Calculated properties

low-density a-InGaZnO4 (ρ = 4.75 g/cm³), O atom (bonded to 1 In, 1 Ga and 1 Zn; 3.21 Å from the defect) at an O vacancy (charge +2; the missing O was bonded to 3 In and 1 Ga; nearest metals In at 2.4 Å, In at 2.6 Å, Ga at 2.7 Å, In at 3.0 Å and Zn at 3.6 Å) / r2SCAN (remark: such values missed their lab check; a learned potential made the glass; the structure isn't a minimum in HSE06; includes a lasting rearrangement of the glass) / quadrupole coupling C_Q of ¹⁷O 5.18 MHz / field-gradient asymmetry η 0.27
a-SiO2 (4.1 OH/nm²), reaction O-H* + Hf(MeCp)2Me(OMe) → O-Hf(MeCp)2Me* + MeOH (Hf(MeCp)2Me(OMe) = methoxo(methyl)bis(methylcyclopentadienyl)hafnium) at a full inhibitor layer of trimethoxy(propyl)silane (bound by Si(nPr)(OMe)3 + H* → SiC5H13O2* + CH4O; 2.8 per nm²), 1.45 nm² cell, gas at 10 Pa / transition-state theory on HSE06-D3(BJ)//r²SCAN+rVV10 (remark: not checked against measurements; from a constrained structure, not a true saddle; one patch of a glass that a learned potential made; the slab has a lower form; with estimated vibrations) / log10 of the rate constant of the reaction from the adsorbed state in s⁻¹ (250 °C) -33.3